DFT-r2SCAN run on CuMgSe₂O₆ in No. 12 finished: B/G = 2.05, speed of longitudinal sound waves = 4.83 km/s, sound velocity vT (shear mode) = 2.63 km/s, average sound velocity = 2.93 km/s, Debye temperature = 366 K, minimum lattice thermal conductivity = 0.99 W/(m K)
DFT-r2SCAN run on strontium zinc oxide in No. 33 finished: occupation n_3d per Zn atom = 9.9, centroid of the occupied Zn 3d PDOS (E_VBM = 0) = -4.31 eV, occupation n_2p per O atom = 5.4, centroid of the occupied O 2p PDOS (E_VBM = 0) = -1.67 eV